At the optB88-vdW on rev-vdW-DF2 geometries level, an ordered monolayer of the phosphonic acid C4H11O3P (R-PO(OH)2 → RPO3H* + H*, R = butyl, H* on a surface anion) on bare tetragonal SrTiO3(001), SrO-ended (3-molecule cell, 4.95 molecules/nm²) (remark: not checked against measurements) shows a reaction energy per molecule (from the uncoated surface and the gas, negative if favourable) of -3.22 eV. According to rev-vdW-DF2, an ordered monolayer of the amine C8H19N (R-NH2 → RNH2*, R = octyl) on bare AlN(10-10) (3.24 molecules per nm², 1 per cell) (remark: not checked against measurements; protons moved, so the layer isn't quite the equation's product) has a reaction energy per molecule (from the uncoated surface and the gas, negative if favourable) of -3.09 eV and a reaction energy per area (from the uncoated surface and the gas, negative if favourable) of -10.0 eV/nm². According to r2SCAN+rVV10 on rev-vdW-DF2 geometries, an ordered monolayer of the carboxylic acid C7H5F9O2 (R-COOH → RCOO* + ½ H2, R = 1H,1H,2H,2H-perfluorohexyl) on bare Ta(110) (3.72 molecules per nm², 2 per cell) (remark: not checked against measurements; a carboxylate has bent over, and binds through its carbon too) has a reaction energy per molecule (from the uncoated surface and the gas, negative if favourable) of -4.34 eV. According to rev-vdW-DF2, an ordered monolayer of the phosphonic acid C11H26NO3P (R-PO(OH)2 → RPO3H* + H*, R = 11-aminoundecyl, H* on a surface anion) on TiO₂(101) (anatase, clean surface) (1-molecule cell, 2.58 molecules/nm²) (remark: not checked against measurements) has a reaction energy per molecule (from the uncoated surface and the gas, negative if favourable) of -3.13 eV and a reaction energy per area (from the uncoated surface and the gas, negative if favourable) of -8.1 eV/nm². At the BEEF-vdW on rev-vdW-DF2 geometries level, an ordered monolayer of the sulfonic acid C6H6O3S (R-SO3H → RSO3* + ½ H2, R = phenyl) on pristine Ag(111) (1-molecule cell, 3.47 molecules/nm²) (remark: not checked against measurements) shows a reaction energy per molecule (from the uncoated surface and the gas, negative if favourable) of -0.81 eV and a work function of the uncoated surface of 4.63 eV. According to optB88-vdW on rev-vdW-DF2 geometries, an ordered monolayer of the amine C6H7N (R-NH2 → RNH2*, R = phenyl) on pristine Au(111) (2-molecule cell, 4.58 molecules/nm²) (remark: not checked against measurements; without the herringbone reconstruction; no molecule is bonded to the surface) has a reaction energy per molecule (from the uncoated surface and the gas, negative if favourable) of -0.97 eV. According to r2SCAN+rVV10 on rev-vdW-DF2 geometries, an ordered monolayer of the carboxylic acid C9H18O2 (R-COOH → RCOO* + H*, R = octyl, H* on a surface anion) on bare RuO2(110) (5.1 molecules per nm², 2 per cell) (remark: not checked against measurements; r2SCAN+rVV10's magnetism here may be an artefact; not every molecule is bonded to the surface; protons moved, so the layer isn't quite the equation's product; without spin, though the layer may be magnetic) has a reaction energy per molecule (from the uncoated surface and the gas, negative if favourable) of -2.52 eV. At the r2SCAN+rVV10 on rev-vdW-DF2 geometries level, an ordered monolayer of the thiol C4H10S (R-SH → RS* + ½ H2, R = butyl) on bare CoSi2(111), ending in a Si-Co-Si trilayer (2-molecule cell, 4.1 molecules/nm²) (remark: not checked against measurements) shows a reaction energy per molecule (from the uncoated surface and the gas, negative if favourable) of -1.73 eV and a work function of the uncoated surface of 5.34 eV.